[HSE06 hybrid DFT] IrSn (P-3m1), Ge substituting for Ir, 1 in 18 (remark: doubtful): substitution energy = 0.79 eV
[HSE06 hybrid DFT] palmierite-type Ba3Nb2O8, In incorporated on the Nb sublattice (In_Nb), 1 in 4 (remark: doubtful: it includes the strain energy of another functional's geometry): substitution energy = 10.62 eV
[MACE-MPA-0 (machine-learned potential)] MgZn2S2Te (No. 44), Cu incorporated on the Mg sublattice (Cu_Mg), 1 in 5: substitution energy = 1.78 eV
[r2SCAN meta-GGA] Ga2Al3BAs6 (No. 6), In incorporated on the Ga sublattice (In_Ga) (site 2 of 2), 1 in 4: substitution energy = 0.42 eV